## Al2Cs2As2O7 (space group Imm2, no. 44)
r2SCAN results
strongest infrared line: 736 cm-1
strongest infrared line's intensity: 2176 km/mol
total infrared intensity: 7252 km/mol
highest polar longitudinal frequency: 965 cm-1

## In2ZnSe2S2 (space group C2, no. 5)
r2SCAN+rVV10 and r2SCAN results
strongest infrared line: 287 cm-1
strongest infrared line's intensity: 397 km/mol
total infrared intensity: 1702 km/mol
highest polar longitudinal frequency: 333 cm-1

## sodium trithiophosphate (space group Cmc21, no. 36)
r2SCAN results
strongest infrared line: 576 cm-1
strongest infrared line's intensity: 660 km/mol
total infrared intensity: 2618 km/mol
highest polar longitudinal frequency: 1058 cm-1

## yttrium monoaluminate (space group Cmcm, no. 63)
r2SCAN results
strongest infrared line: 331 cm-1
strongest infrared line's intensity: 404 km/mol
total infrared intensity: 3634 km/mol
highest polar longitudinal frequency: 943 cm-1

## Rb2Se2O7 (space group C2/c)
r2SCAN results
strongest infrared line: 931 cm-1
strongest infrared line's intensity: 734 km/mol
total infrared intensity: 3314 km/mol
highest polar longitudinal frequency: 986 cm-1

## caesium uranyl nitrate (space group R-3c, no. 167)
r2SCAN results
strongest infrared line: 1536 cm-1
strongest infrared line's intensity: 3117 km/mol
total infrared intensity: 6631 km/mol
highest polar longitudinal frequency: 1576 cm-1

## BaSeO4 (space group Pnma)
r2SCAN results
strongest infrared line: 836 cm-1
strongest infrared line's intensity: 486 km/mol
total infrared intensity: 2395 km/mol
highest polar longitudinal frequency: 948 cm-1

## K2B2S7 (space group C2/c, no. 15)
r2SCAN results
strongest infrared line: 639 cm-1
strongest infrared line's intensity: 670 km/mol
total infrared intensity: 1528 km/mol
highest polar longitudinal frequency: 749 cm-1